DFT results

compound & space group & system & functional & remark & result \\
\hline
cinnabar mercury telluride & - & Co replacing Hg (CoHg), 1 in 12 & r2SCAN+rVV10 & - & net spin moment of the cell 3 μB; largest spin moment on one atom 2.340 μB \\
delafossite copper indium oxide & R-3m & Pd replacing Cu (PdCu), 1 in 7 & PBEsol+SOC & doubtful: the moment doesn't fit the electron count, so bands are partly filled on this k-mesh & net spin moment of the cell 0.759 μB; largest spin moment on one atom 0.339 μB; largest orbital moment on one atom, in size 0.013 μB \\
magnesium metasilicate ilmenite & - & Re replacing Mg (ReMg), 1 in 14 & AK13 & - & net spin moment of the cell 0.996 μB \\
Cu$_2$Sc$_2$Ba$_3$O$_5$S$_2$ & I4/mmm & neutral Sc antisite on the Cu site (ScCu), 28-atom cell & LDA+U & doubtful & net spin moment of the cell 0.331 μB; largest spin moment on one atom 0.144 μB \\
MoKCs$_2$F$_6$ & Fm-3m & neutral vacant F site (VF), 30-atom cell & r2SCAN+rVV10 & - & net spin moment of the cell 10 μB; largest spin moment on one atom 2.207 μB \\
In5Ga2As3Sb4 & Cm & neutral Sb-on-In antisite (site 5 of 5), 42-atom cell & PBEsol & doubtful: the moment doesn't fit the electron count, so bands are partly filled on this k-mesh & net spin moment of the cell 0.617 μB; largest spin moment on one atom 0.098 μB \\
Ta$_2$S & - & vanadium replacing Ta (13-fold site) in a sheet, 25% V & r2SCAN & doubtful: the moment doesn't fit the electron count, so bands are partly filled on this k-mesh & net spin moment of the cell 1.245 μB; largest spin moment on one atom 1.278 μB \\
NaCl-type magnesium selenide & - & Ge replacing Se (GeSe), 1 in 27 & PBEsol & - & net spin moment of the cell 2 μB; largest spin moment on one atom 0.693 μB \\
Al$_5$PtCo$_2$Ru$_2$ & P4mm & neutral vacant Al site (VAl) (site 1 of 5), 40-atom cell & PBEsol & doubtful & net spin moment of the cell 0.000 μB \\
MoK$_2$O$_3$S & P-1 & P replacing S (PS), 1 in 4 & r2SCAN & - & net spin moment of the cell 1 μB; largest spin moment on one atom 0.431 μB \\
SnPdF$_6$ & P-31c & Cr replacing Pd (CrPd), 1 in 6 & optB88-vdW & doubtful: the cells may be in different spin or electronic states, so their differences needn't come from the stated change & net spin moment of the cell 3.02 μB \\
tantalum pentoxide & Pmmn & Al replacing Ta (AlTa), 12.5% Al & r2SCAN+rVV10 & doubtful: the moment doesn't fit the electron count, so bands are partly filled on this k-mesh & net spin moment of the cell 1.738 μB; largest spin moment on one atom 0.985 μB \\
MnRbCl$_2$Br & I4/mcm & neutral vacant Cl site (VCl), 30-atom cell & SOGGA & doubtful & net spin moment of the cell 0.035 μB; largest spin moment on one atom 4.179 μB \\
Cu$_2$Mg$_2$Ba$_3$Sb$_4$ & P-3m1 & neutral vacant Cu site (VCu), 44-atom cell & r2SCAN+D3(BJ) & doubtful: the moment doesn't fit the electron count, so bands are partly filled on this k-mesh & net spin moment of the cell 0.555 μB; largest spin moment on one atom 0.055 μB \\
chalcopyrite cadmium silicon arsenide & I-42d & Fe replacing Cd (FeCd), 1 in 8 & PBEsol+SOC & - & net spin moment of the cell 3.996 μB; largest spin moment on one atom 3.120 μB; largest orbital moment on one atom, in size 0.060 μB \\
NaCl-type barium oxide & - & Si replacing O (SiO), 6.25% Si & r2SCAN & - & net spin moment of the cell 2 μB \\
CdCuAgGeSe$_4$ & I-4 & Ni replacing Ag (NiAg), 1 in 4 & PBEsol & doubtful: the moment doesn't fit the electron count, so bands are partly filled on this k-mesh & net spin moment of the cell 0.883 μB; largest spin moment on one atom 0.556 μB \\
stannite-type copper cadmium tin sulfide & - & As replacing Cd (AsCd), 1 in 4 & HSE06 & doubtful & net spin moment of the cell 0.250 μB; largest spin moment on one atom 0.045 μB \\
Ni$_4$SrO$_8$ & R-3m & S replacing Ni (SNi) (site 1 of 2), 1 in 8 & HSE03 & - & net spin moment of the cell 5.893 μB; largest spin moment on one atom 1.731 μB \\
AlMnTlF$_6$ & P312 & O replacing F (OF), 1 in 18 & LDA & - & net spin moment of the cell 14 μB; largest spin moment on one atom 4.858 μB \\
WMoS4 & R3m & Al substituting for Mo (site 2 of 2), 16.7% Al & r2SCAN & doubtful & net spin moment of the cell 0.207 μB; largest spin moment on one atom 0.062 μB \\
Hf2FeIr & P4/mmm & neutral Fe-on-Ir antisite, 32-atom cell & PBEsol & doubtful & net spin moment of the cell 5.203 μB \\
Zn$_2$Cd$_4$S$_3$Te$_3$ & P3m1 & In replacing Cd (InCd) (site 2 of 4), 1 in 12 & MS0 & doubtful: the moment doesn't fit the electron count, so bands are partly filled on this k-mesh & net spin moment of the cell 0.778 μB; largest spin moment on one atom 0.217 μB \\
In3GaAl4N8 & Pm & neutral Al vacancy (site 3 of 4), 32-atom cell & r2SCAN & - & net spin moment of the cell 3 μB; largest spin moment on one atom 0.560 μB \\